{"compound": "thulium tritelluride", "space_group": "Cmcm", "method": "r2SCAN+rVV10", "bulk elastic modulus [GPa]": 47}
{"compound": "Ag2GaCrF8", "space_group": "Cmmm", "method": "r2SCAN+U", "hydrostatic pressure coefficient of the energy gap [meV/GPa]": 4.4, "calculated bandgap volume deformation potential αV [eV]": -0.24, "calculated logarithmic volume derivative of the minimum direct bandgap [eV]": -0.24, "fractional change in magnetic moment per fractional change in volume": 0.02, "bulk modulus [GPa]": 54.9}
{"compound": "Hf2FeCoRh2Al2", "space_group": "P-4m2", "method": "r²SCAN", "electronic density of states N(EF) with SO coupling [per eV per atom]": 0.16, "SOC-corrected cohesive energy [eV/atom]": 5.62}
{"compound": "ordered ZnGe0.5Si0.5P2", "space_group": "I-4", "method": "r²SCAN", "⟨q_Bader⟩(Zn) [e]": 0.66, "⟨q_Bader⟩(Ge) [e]": 0.78, "⟨q_Bader⟩(Si) [e]": 2.12, "⟨q_Bader⟩(P) [e]": -1.06}